Computed values

crystal & space group & theory & ΔH_f [eV atom⁻¹] \\
\hline
MnLuRbS3 & Cmcm & r²SCAN+rVV10 & -1.78 \\